Calculated properties

| Compound | Space group | Theory | Energy of mixing from AgHF2 and LiHF2 in the R-3m structure [meV/atom] |
|---|---|---|---|
| LiAgH₂F₄ | #10 | PBEsol | 12.24 |